{"compound": "HfVO4", "space_group": "C2/m, monoclinic", "method": "HSE06, on the structure from r2SCAN+U, of the electrons alone, at long wavelengths", "birefringence": 0.100, "refraction index": 2.044}
{"compound": "Ti3SiO8", "space_group": "P-43m, cubic", "method": "r2SCAN", "lattice contribution to the thermal conductivity along a at 300 K (Boltzmann transport, r2SCAN functional) [W m-1 K-1]": 3.75, "BTE-calculated b-direction phonon thermal conductivity κ_ph at 300 K in r2SCAN [W m-1 K-1]": 3.75, "lattice thermal conductivity along the c axis at 300 K (BTE, r2SCAN) [W m-1 K-1]": 3.75, "κ-weighted median phonon MFP (r2SCAN, BTE, 300 K) [nm]": 2.8, "κ_L (avg., isotopically pure, 300 K, r2SCAN-BTE) [W m-1 K-1]": 3.75, "four-phonon (4ph) share of scattering among the phonons responsible for heat transport at 300 K from the Peierls–Boltzmann equation in r2SCAN [%]": 11.4}
{"compound": "Zn3BeSe4", "space_group": "R3m, rhombohedral", "method": "r2SCAN", "r2SCAN-BTE phonon thermal conductivity at 300 K, maximised over all directions [W m-1 K-1]": 16.24, "r2SCAN isotope effect P = (κ_pure − κ_nat)/κ_nat on the lattice thermal conductivity at 300 K [%]": 5.0}
{"compound": "CaLaCu4", "space_group": "Imm2, orthorhombic", "system": "spin-orbit: if heavy", "method": "phonons alone in r2SCAN, at 300 K", "phonon contribution to the electrical resistivity at 300 K at the r2SCAN level, with any spin-orbit coupling (SOC) correction included [uOhm cm]": 33.41, "electron MFP at 300 K [nm]": 5.02}